When an O atom (bonded to 1 In, 1 Ga and 1 Zn; 3.39 Å from the defect) at an O vacancy (charge 0; the missing O was bonded to 1 In and 2 Zn; nearest metals Zn at 1.6 Å, In at 1.8 Å, Zn at 2.1 Å, Zn at 3.8 Å and In at 4.0 Å) in amorphous InGaZnO$_{4}$ with a low mass density of 5.24 g cm⁻³ is calculated with HSE06 on r2SCAN geometries (remark: such values missed their lab check; a learned potential made the glass), the quadrupole coupling C_Q of ¹⁷O is 5.07 MHz.